Computed values

When SrCa₃Ru₄P₄ (I4mm) is calculated with DFT (r2SCAN) (remark: doubtful: the cell and its end members may not have kept one structure), the energy of mixing from SrRuP and CaRuP in the P4/nmm structure is -2.730 meV/atom. When In₂NAs (P4̄m2) (-2.4% biaxial strain in the (001) plane) is calculated with DFT (r2SCAN), the strain normal to the (001) plane is 3.179 %. When PbCdSn₂Sb₄ (I4̄) (+1.6% biaxial strain in the (001) plane, other dimensions held) is calculated with DFT (r2SCAN), the density of states within about 0.2 eV of the Fermi level is 0.298 states/eV per atom, the energy relative to the unstrained cell is 4.755 meV/atom and the mean in-plane stress, positive in tension is 1.218 GPa. When BeAg₂Br₄ (I4̄2m) is calculated with DFT (r2SCAN), the mean electronic relative permittivity is 3.428, the long-wavelength refractive index (mean over directions) is 1.851 and the birefringence (extraordinary less ordinary index) is -0.001.